{"formula": "tetragonal Na2CrO4 (sodium chromate)", "sg": "I-42m, tetragonal", "case": "neutral vacancy on the Cr sublattice, 28-atom cell", "xc": "r2SCAN", "mean radial displacement of the defect's first coordination shell (positive outward) [Å]": -0.499, "max. displacement of host atoms [Å]": 0.778}